DFT results

1. As dangling bond (backed by one As, one Ga and one In) with added F near the interface of Al2O3 on As-terminated In0.5Ga0.5As(001), 1.3 Å into the In0.5Ga0.5As from interface 2, the lower As-terminated (001) face of In0.5Ga0.5As against Al2O3: DFT-HSE06 (remark: one site in one model; a lower structure may be missing; the passivant doesn't stay bonded at the defect; the defect moves or rebonds away from this site; this method missed its lab check) E_t − E_v (-1/-2), In0.5Ga0.5As 0.27 eV